{"formula": "TiPdGe", "sg": "P-6m2", "case": "(11-20) surface, 4.3 Å film", "xc": "LDA", "density of states within about 0.2 eV of the Fermi energy [states/eV per atom]": 1.108}
{"formula": "CsBi2F7", "sg": "Cmmm", "xc": "SevenNet-0 (machine-learned potential)", "shear modulus (VRH average) [GPa]": 18.69, "isotropic Young's modulus in the Voigt–Reuss–Hill (VRH) scheme [GPa]": 48.75, "Poisson's ratio (Voigt–Reuss–Hill average)": 0.304, "longitudinal wave velocity of the polycrystalline aggregate [km s⁻¹]": 3.447, "isotropic aggregate VS [km s⁻¹]": 1.828, "Debye temperature (elastic) [K]": 222.9}
{"formula": "Y4Au3Al", "sg": "Pmm2", "xc": "r²SCAN", "lattice constant a [Å]": 3.775, "b lattice parameter [Å]": 4.569, "c [Å]": 11.17}
{"formula": "wurtzite-stannite Cu2ZnGeS4", "sg": "Pmn21", "case": "Ag substituting for Cu, 1 in 8", "measured": "undoped Cu2ZnGeS4 (orthorhombic, Pmn21): band gap = 2.1 eV", "xc": "SOGGA", "calculated largest spacing between adjacent energy levels near the Fermi level [eV]": 0.600, "calculated highest occupied to lowest unoccupied eigenvalue gap [eV]": 0.600}
{"formula": "AgAl₅ intermetallic", "sg": "P3̄m1", "case": "(101̄0) surface plane, 5.0 Å film", "xc": "r2SCAN+SOC", "density of states within about 0.2 eV of the Fermi energy [states/eV per atom]": 0.409}
{"formula": "LuPd₂Si₂ (lutetium palladium silicide)", "sg": "I4/mmm", "case": "neutral V_Pd, 25-atom cell", "xc": "HSE06", "density of states within about 0.4 eV of the Fermi energy [states/eV per atom]": 0.371}
{"formula": "Ti₄ZnInN₂ (titanium zinc indium nitride)", "sg": "P6̄m2", "xc": "r2SCAN+D3(BJ)-ATM", "density of states within about 0.4 eV of the Fermi energy [states/eV per atom]": 0.440}
{"formula": "CaZn₂GaSi (calcium zinc gallium silicide)", "sg": "I4̄m2", "case": "Pb_Ga, 1 in 5", "xc": "PBEsol", "remark": "doubtful", "ΔE_sub [eV]": 1.07}
{"formula": "Al₂CuO₄ spinel", "case": "Nb_Al, 1 in 8", "xc": "AM05", "remark": "doubtful: it includes the strain energy of another functional's geometry", "ΔE_sub [eV]": -0.26}
{"formula": "La4Ni3PdZn2", "sg": "Cm", "xc": "PBEsol", "density of states within about 0.4 eV of the Fermi energy [states/eV per atom]": 0.788, "shear modulus (VRH average) [GPa]": 22.53, "isotropic Young's modulus in the Voigt–Reuss–Hill (VRH) scheme [GPa]": 61.88, "maximum zone-centre phonon frequency ω_max of the modelled cell [cm^-1]": 193.2, "mixing energy relative to La₂Ni₂Zn and La₂Pd₂Zn in the Immm structure [meV per atom]": 3.927, "Poisson's ratio (Voigt–Reuss–Hill average)": 0.374}
{"formula": "MnBaAs₂O₈", "sg": "C2/m", "xc": "PBEsol", "remark": "not the ground state", "cell volume per atom [Å3/atom]": 13.8}
{"formula": "CsKPdH2", "sg": "I4mm", "case": "(110) surface, 12.0 Å film", "xc": "HSE06", "surface formation energy [J m-2]": 0.14}
{"formula": "Rb₂MnI₆ (rubidium manganese iodide)", "sg": "Fm3̄m", "case": "(111) surface plane, 12.8 Å film", "xc": "r2SCAN+rVV10", "magnetic moment per atom [Bohr magnetons per atom]": 0.33}
{"formula": "BaCaMg intermetallic", "sg": "C2/m", "case": "La_Ca, 1 in 12", "xc": "TM", "remark": "doubtful: it includes the strain energy of another functional's geometry", "ΔE_sub [eV]": 0.46}
{"formula": "Fe₂PtCo₆ intermetallic", "sg": "C2/m", "xc": "PBEsol", "cell volume per atom [Å3/atom]": 11.2}
{"formula": "MnFe2Co9", "sg": "P4/mmm", "xc": "SevenNet-l3i5 (machine-learned potential)", "shear modulus (VRH average) [GPa]": 84.86, "isotropic Young's modulus in the Voigt–Reuss–Hill (VRH) scheme [GPa]": 225.6, "c11 [GPa]": 329.4, "c12 [GPa]": 102.0, "c13 [GPa]": 209.8, "c33 [GPa]": 324.8}
{"formula": "D1a Ni₄W", "xc": "LDA", "calculated electronic band gap [eV]": 0.00}
{"formula": "Sr₅Pt₂Sn intermetallic", "sg": "I4/mcm", "case": "Ca_Sr (3-fold site), 10% Ca", "xc": "HSE12", "density of states within about 0.4 eV of the Fermi energy [states/eV per atom]": 0.432}
{"formula": "SnSb₃ (tin antimonide)", "sg": "R3̄m", "xc": "PBEsol", "cell volume per atom [Å3/atom]": 29.0}
{"formula": "Nb₃AsTe₃", "sg": "P6₃/m", "case": "Pb_As, 1 in 6", "xc": "r²SCAN", "density of states within about 0.4 eV of the Fermi energy [states/eV per atom]": 0.428}
{"formula": "ordered In₀.₅Ga₀.₅S", "sg": "C2/c", "xc": "r²SCAN", "hole eff. mass (directional harmonic avg.) [m_0]": 0.634}
{"formula": "Sc2Se3", "sg": "R-3m", "case": "sheet, 1 layer", "xc": "r2SCAN+D3(BJ)", "energy of cleavage [J m-2]": 0.33}
{"formula": "Pd₃NiSi₄ (palladium nickel silicide)", "sg": "Pm", "case": "Zn_Si (site 2 of 4), 1 in 16", "xc": "PBEsol", "ΔE_sub [eV]": 0.10}
{"formula": "MnCuSn₂S₆ (manganese copper tin sulfide)", "sg": "Pm", "xc": "r2SCAN+rVV10", "remark": "doubtful: it includes the strain energy of another functional's geometry", "mixing energy relative to CuSnS₃ and MnSnS₃ in the P21/m structure [meV per atom]": -24.29}